silicon (100) surface, 2×1 dimer reconstruction, with one hydrogen atom on each dimer atom, reaction Si-H* + RuCpEt(CO)2 → Si-Ru(C5H5)(CO)2* + C2H6 (RuCpEt(CO)2 = dicarbonyl(cyclopentadienyl)(ethyl)ruthenium), 1.18 nm² supercell
functional: optB88-vdW//r²SCAN+rVV10
remark: not checked against measurements
final-state energy with products adsorbed, relative to reactants at infinite separation: -2.07 eV
reaction energy including product desorption, relative to the separated reactants: -1.76 eV
energy required to desorb the gaseous product: 0.31 eV

Si–N bond scission (SiN* → N* + Si*) on Si-terminated C54-TiSi2(111)
functional: RPBE//rev-vdW-DF2
remark: not checked against measurements; the surface itself rearranges
reaction energy at infinite separation of the adsorbed species: -0.10 eV

splitting of surface-bound SiF4 into surface-bound SiF3 and one fluorine adatom on the nickel/silicon-terminated (010) face of NiSi (b the shortest axis, c the longest)
functional: RPBE//rev-vdW-DF2
remark: not checked against measurements
reaction energy at infinite separation of the adsorbed species: -0.48 eV

Langmuir–Hinshelwood step HI* + O* → OH* + I* on Si-terminated TaSi2(10-12)
functional: optB88-vdW//rev-vdW-DF2
remark: not checked against measurements; the surface itself rearranges
reaction energy at infinite separation of the adsorbed species: -0.80 eV

splitting of cyclo[CH(SiH3)CHCHCHCH]* into cyclopentadienyl* and SiH3* on CsCl-type RuSi(110) with mixed Ru/Si termination
functional: rev-vdW-DF2
remark: not checked against measurements
reaction energy at infinite separation of the adsorbed species: 0.24 eV

the reaction Si2H6* → 2 SiH3* on Si-terminated CoSi2(111) precovered with 16.1 Si per nm², 1.12 nm² cell
functional: optB88-vdW//rev-vdW-DF2
remark: not checked against measurements
reaction energy at infinite separation of the adsorbed species: -1.17 eV

IrF6(ad) + SiI3(ad) → IrF5(ad) + SiFI3(ad) on IrSi(011) (Si termination, b < a < c)
functional: r²SCAN+rVV10//rev-vdW-DF2
remark: this method puts whole depositions too far uphill
reaction energy at infinite separation of the adsorbed species: -0.95 eV

CHCOH* → CHCO* + H* on Co(0001)
functional: optB88-vdW//rev-vdW-DF2
remark: not checked against measurements
reaction energy at infinite separation of the adsorbed species: -0.27 eV

amorphous Si3N4 with 4.3 NH2 and 4.3 NH per nm², reaction [C2F3O2]* + HfCp(NMe2)3 → NMe2* + [C2F3O2]Hf(C5H5)(NMe2)2 (HfCp(NMe2)3 = (cyclopentadienyl)tris(dimethylamido)hafnium) at a full inhibitor layer of CF3COOH (bound by CF3COOH + NH2* → C2O2F3* + NH3; 3.4 per nm²), 1.16 nm² cell
functional: ωB97M-V//r²SCAN+rVV10
remark: not checked against measurements; its edge-sharing tetrahedra may be unusually reactive; one patch of a glass that a learned potential made; the slab has a lower form
final-state energy with products adsorbed, relative to reactants at infinite separation: -1.46 eV
reaction energy including product desorption, relative to the separated reactants: -0.88 eV

the reaction SiHN(CH3)2* → N(CH3)2* + SiH* on Si-terminated Mo3Si(110)
functional: r²SCAN+rVV10//rev-vdW-DF2
remark: not checked against measurements
reaction energy at infinite separation of the adsorbed species: 0.14 eV

clean (110) facet of W, reaction MoO2(acac)2 → MoO2(acac)* + acac* (MoO2(acac)2 = bis(acetylacetonato)dioxomolybdenum), 1.48 nm² supercell
functional: RPBE//r²SCAN+rVV10
remark: not checked against measurements; other bonds change too
ΔE_rxn (separated reactants → adsorbed products, surface annealed): -2.34 eV

CH3N(CH2)CH3(ads) → CH3N(CH2)CH2(ads) + H(ads) on IrAl(110) with mixed Al/Ir termination
functional: r²SCAN+rVV10//rev-vdW-DF2
remark: not checked against measurements
reaction energy at infinite separation of the adsorbed species: -0.61 eV

Cu(111) with 1.1 Br per nm² on its terrace, etch step *CuBr + *Br → CuBr2(g) (the Cu is an adatom, and takes Br from the terrace), 0.88 nm² cell
functional: rev-vdW-DF2//r²SCAN+rVV10
remark: not checked against measurements
ΔE_rxn (to adsorbed products): -0.07 eV

the reaction Al(hfac)(CH3)2* → Al(CH3)2* + hfac* on Al-terminated θ-CuAl2(001), hfac: hexafluoroacetylacetonate
functional: rev-vdW-DF2
remark: this method puts whole depositions too far uphill; the surface itself rearranges
reaction energy at infinite separation of the adsorbed species: 0.35 eV

CH3CH* → CH2CH* + H* on Rh(111)
functional: rev-vdW-DF2
remark: not checked against measurements
reaction energy at infinite separation of the adsorbed species: -0.08 eV

reaction MoO2Cl2* + Si* → MoO2Cl* + SiCl* on Mo/Si-terminated tetragonal MoSi2(110)
functional: rev-vdW-DF2
remark: this method puts whole depositions too far uphill
reaction energy at infinite separation of the adsorbed species: 0.48 eV

conversion of Ta(CH3CH(CH2)CH3)(CH3)3Cl* + H* to Ta(CH3)3Cl* + CH3CH(CH3)CH3* over the Al-terminated (110) surface of Al3Ta
functional: optB88-vdW//rev-vdW-DF2
remark: this method puts whole depositions too far uphill
reaction energy at infinite separation of the adsorbed species: -1.69 eV

reaction dmap* → CH3N(CH3)CH2C(CH3)O* + H* on Al/Ni-terminated NiAl(110), dmap: 1-dimethylamino-2-propoxide
functional: optB88-vdW//rev-vdW-DF2
remark: not checked against measurements
reaction energy at infinite separation of the adsorbed species: 0.65 eV

surface reaction NH2N(a) → NHN(a) + H(a) on the N termination of ε-TaN(10-11)
functional: optB88-vdW//rev-vdW-DF2
remark: not checked against measurements
reaction energy at infinite separation of the adsorbed species: -1.19 eV

amorphous HfO2 with 6.7 OH per nm², reaction AcOH → OAc* + H* (by O-H scission; AcOH = acetic acid), 1.19 nm² cell
functional: optB88-vdW//r²SCAN+rVV10
remark: not checked against measurements; one patch of a glass that a learned potential made; other bonds change too
final-state energy with products adsorbed, relative to reactants at infinite separation: -1.41 eV

a-SiO2 (4.1 OH/nm²), reaction O-H* + Ru(tmm)(CO)3 → O-Ru(CO)3(tmm·H)* (Ru(tmm)(CO)3 = tricarbonyl(trimethylenemethane)ruthenium) at a full inhibitor layer of methanesulfonic acid (bound by MeSO3H + OH* → CH3SO3* + H2O; 3.4 per nm²), less one molecule per cell,, 1.45 nm² supercell
functional: optB88-vdW//r²SCAN+rVV10
remark: not checked against measurements; one patch of a glass that a learned potential made; the slab has a lower form
final-state energy with products adsorbed, relative to reactants at infinite separation: -0.34 eV

cyclo[C(CH2CH3)CH2CH2CH2CH]* to cyclo[C(CH2CH3)CH2CH2CHCH]* + H* over Ni-terminated δ-Ni2Si(100) (axes b < a < c)
functional: r²SCAN+rVV10//rev-vdW-DF2
remark: not checked against measurements
reaction energy at infinite separation of the adsorbed species: 0.37 eV

PtCl2(CO)* → PtCl2* + CO* on Si-terminated PtSi(011) (b < a < c)
functional: r²SCAN+rVV10//rev-vdW-DF2
remark: this method puts whole depositions too far uphill
reaction energy at infinite separation of the adsorbed species: 0.37 eV

reaction Ru(MeCp)* → Ru* + (MeCp)* on Ru(0001)
functional: optB88-vdW//rev-vdW-DF2
remark: this method puts whole depositions too far uphill
reaction energy at infinite separation of the adsorbed species: 0.14 eV

bare TiN(100), reaction Ru(tmm)(CO)3 → RuC7H6O3* (in which its C bonds to the surface's N; Ru(tmm)(CO)3 = tricarbonyl(trimethylenemethane)ruthenium), 1.16 nm² cell
functional: RPBE//r²SCAN+rVV10
remark: not checked against measurements
final-state energy with products adsorbed, relative to reactants at infinite separation: 0.86 eV

the reaction SiH2CH3* → CH3* + SiH2* on Si-terminated NbSi2(10-12)
functional: rev-vdW-DF2
remark: not checked against measurements
reaction energy at infinite separation of the adsorbed species: -0.10 eV

formation of ring-opened BBB* from cyclo[BBB]* on molybdenum (110)
functional: r²SCAN+rVV10//rev-vdW-DF2
remark: not checked against measurements
reaction energy at infinite separation of the adsorbed species: -0.98 eV

the reaction CH3C* → CH3* + C* on Si-terminated MnP-type RhSi(011) (axes b < a < c)
functional: rev-vdW-DF2
remark: not checked against measurements
reaction energy at infinite separation of the adsorbed species: 0.18 eV

TiSi(210) surface reaction Ti(CH3)2* → Ti(CH2)(CH3)* + H* (Si-terminated slab, cell edges b < c < a)
functional: rev-vdW-DF2
remark: this method puts whole depositions too far uphill
reaction energy at infinite separation of the adsorbed species: 0.33 eV

Ir(111): cyclo[CH2CH2CH2CH2CH2CH2]* → cyclo[CH2CH2CH2CH2CH2CH]* + H*
functional: RPBE//rev-vdW-DF2
remark: not checked against measurements
reaction energy at infinite separation of the adsorbed species: 0.28 eV

amorphous SiBCN with 8 at.% H (Si28B24N54C8H10 model), reaction Si-N + H2O → Si-OH + H-N of one molecule with one Si-N bond, lowest located in a site search for this bond type
functional: rev-vdW-DF2 on r²SCAN+rVV10 geometries
remark: the same calculation in r2SCAN+rVV10 missed its lab check on reaction energies; the glass is a bond-switching model; this glass's gap and easiest reactions may be those of defects
ΔE_rxn (vs. free molecule + empty glass, negative = favourable): -3.08 eV

the reaction acac* → CH3C(CH)O* + CH3CO* on Al/Rh-terminated RhAl(110), acac: acetylacetonate
functional: r²SCAN+rVV10//rev-vdW-DF2
remark: not checked against measurements
reaction energy at infinite separation of the adsorbed species: -0.03 eV